DFT results

r2SCAN meta-GGA predicts that Na3RuH7 (space group P4_2/mnm, no. 136) has a low-frequency dielectric constant of 9.1. r2SCAN meta-GGA gives Sc4Hf3O12 (space group P-1, no. 2) a low-frequency dielectric constant of 23.6. r²SCAN and r²SCAN+rVV10 gives La4N2Se3 (space group C2/m, no. 12) a low-frequency dielectric constant of 21.5. r2SCAN meta-GGA predicts that CdBeSe2 (space group I-42d, no. 122) has a low-frequency dielectric constant of 9.5. r2SCAN meta-GGA gives NaLa2(CO3)3F (space group P-6m2, no. 187) a low-frequency dielectric constant of 9.9. r2SCAN meta-GGA gives CsY(SeO3)2 (space group Pa-3, no. 205) a low-frequency dielectric constant of 9.2. r²SCAN and HSE06 gives Ca2N2S (space group C2/c, no. 15) a low-frequency dielectric constant of 13.9. r2SCAN meta-GGA predicts that ZnInON (space group Pca2_1, no. 29) has a low-frequency dielectric constant of 12.3. r2SCAN meta-GGA gives ordered CuAlTe0.5S1.5 (space group C2, no. 5) a low-frequency dielectric constant of 8.8. r2SCAN meta-GGA predicts that RbH2PO4·H2O (space group P21/c) has a low-frequency dielectric constant of 5.7. r2SCAN meta-GGA predicts that Ca6AlN5 (space group P6_3/mcm, no. 193) has a low-frequency dielectric constant of 13.6. r2SCAN meta-GGA predicts that SrZrO3 (space group P4/mbm, no. 127) has a low-frequency dielectric constant of 118.0. In the lab, SrZrO3 (Pnma) shows a static permittivity of 38 (ceramic, 293 K, at 1 MHz). r2SCAN meta-GGA gives Ca3Al2N4 (space group P2_1/c, no. 14) a low-frequency dielectric constant of 15.4. r²SCAN and r²SCAN+rVV10 gives Ca3GeSe4 (space group Pmm2, no. 25) a low-frequency dielectric constant of 34.5. r²SCAN and r²SCAN+rVV10 gives CuPS4 (space group C2/c, no. 15) a low-frequency dielectric constant of 8.1. r²SCAN and PBEsol+U gives CrON (space group C2/m, no. 12) a low-frequency dielectric constant of 23.1.